First-principles data

- TaS2 (tantalum(IV) sulfide) (space group R-3m, No. 166), freestanding sheet, 1 layer: PBE+D3(BJ) energy of cleavage 0.56 J m-2
- AlNi2Ga (space group Fm-3m, No. 225), neutral Ga vacancy defect, 32-atom cell, from the pure elements: PET-OMat-S (machine-learned potential) formation energy 1.84 eV
- (11-20)-oriented ZnMgTe2 surface (space group P3m1, No. 156), 13.4 Å film: DFT (PBE) CBM depth below vacuum 3.63 eV
- (0001)-oriented BiRb3 surface (space group P63/mmc, No. 194), 11.6 Å film: DFT (PBE) average nearest-neighbour interatomic distance 3.837 angstrom, film thickness (nucleus to nucleus) 9.669 angstrom, separation of the closest pair of atoms 3.775 angstrom
- In4TeSe2S (space group Pm), sheet, 2 layers: PBE+D3(BJ) average nearest-neighbour interatomic distance 2.643 angstrom, thickness between the outermost atoms 14.12 angstrom, mean interlayer distance 8.476 angstrom
- AlInSb2 (space group P-4m2, No. 115): DFT (r2SCAN) frequency of the highest optical mode at Γ in the computed cell 312.7 cm-1
- cubic diamond (carbon), (111) surface plane, 4.1 Å film, hydrogen-capped: DFT (PBEsol) CBM depth below vacuum 1.06 eV
- In2TeSe (space group R3m, No. 160), freestanding sheet, 2 layers: r2SCAN+rVV10 calculated smallest valence-to-conduction band gap at the same k-point 1.194 eV
- BiSbSeTe2 (space group R3m, No. 160): PBE+D3(BJ) c33 50.53 GPa, c44 35.16 GPa
- WMo (space group Cmme), (010) surface, 6.7 Å film: DFT (PBEsol) average nearest-neighbour interatomic distance 2.658 angstrom, film thickness (nucleus to nucleus) 4.309 angstrom, separation of the closest pair of atoms 2.650 angstrom
- (11-20)-oriented Al2CS surface (space group R-3m, No. 166), 6.4 Å film: DFT (PBEsol) IP 4.72 eV
- (100)-oriented ZnMg5O6 surface (space group C2/m, No. 12), 6.3 Å film: DFT (r2SCAN) surface energy per unit area 1.08 J m-2
- SnCuO2 (space group P4mm, No. 99), freestanding sheet, 3 layers: optB86b-vdW (remark: doubtful) work function φ 5.40 eV
- (010)-oriented MnNa2Cl4 surface (space group Pbam, No. 55), 11.8 Å film: BLYP highest spin magnetic moment among all atomic sites 4.471 μ_B
- WCuSrBaO6 (space group I-4, No. 82): vdW-DF-cx (remark: doubtful: it relaxed to a cell whose proportions differ from the given one's by over 8%) volume per atom 12.9 Å³ per atom
- WSeTe, P substituting for Se in a sheet, 1 in 12: DFT (r2SCAN) cell parameter a 3.439 angstrom, thickness between the outermost atoms 3.487 angstrom, average distance from the impurity site to the 3 nearest atoms 2.398 angstrom, areal strain based on area per atom 0.269 %